We ran MVS on the (100) surface of ScNbSi in P4/nmm (7.7 Å film) and found that its D(E) averaged from about 0.2 eV below to about 0.2 eV above EF is 1.019 states/eV per atom. We ran v2-sregTM on a (0 1 0) slab of Au1 Ba1 Bi1 Pt1 Sb1 in P21/m, monoclinic (slab thickness = 9.6 Å) and found that its D(E) averaged from about 0.2 eV below to about 0.2 eV above EF is 0.414 states/eV per atom. We ran r2SCAN on a (1 1 0) slab of Ni1 Ru1 Y2 in P4/mmm, tetragonal (slab thickness = 11.9 Å) (remark: doubtful) and found that its D(E) averaged from about 0.2 eV below to about 0.2 eV above EF is 0.685 states/eV per atom. We ran r2SCAN on the (11-20) surface of AgIn3 in P-6m2 (9.7 Å film) (remark: doubtful) and found that its D(E) averaged from about 0.2 eV below to about 0.2 eV above EF is 0.297 states/eV per atom. When a (1 0 0) slab of Ru1 Si2 Sr1 in P21/m, monoclinic (slab thickness = 9.0 Å) is calculated with mBEEF, the D(E) averaged from about 0.2 eV below to about 0.2 eV above EF is 0.378 states/eV per atom. When the (010) surface of La3FeAu in C2/m (5.7 Å film) is calculated with HSE06, the D(E) averaged from about 0.2 eV below to about 0.2 eV above EF is 0.647 states/eV per atom, the spin polarization around the Fermi energy is -3.60 % and the maximum spin magnetic moment on a single atom is 1.665 μ_B. When Mo2 Se4 Te2 Zr1 in Cm, monoclinic is calculated with r2SCAN+D3(BJ), the D(E) averaged from about 0.2 eV below to about 0.2 eV above EF is 0.469 states/eV per atom. When Hf2Ti4In3 in C2/m is calculated with PBEsol, the D(E) averaged from about 0.2 eV below to about 0.2 eV above EF is 0.972 states/eV per atom, the G_VRH is 54.76 GPa, the Young's modulus (Voigt–Reuss–Hill average) is 141.2 GPa, the Poisson's ratio (Voigt–Reuss–Hill average) is 0.289, the polycrystalline longitudinal sound velocity is 4.631 km s⁻¹ and the transverse sound velocity vt of the polycrystalline aggregate is 2.521 km s⁻¹.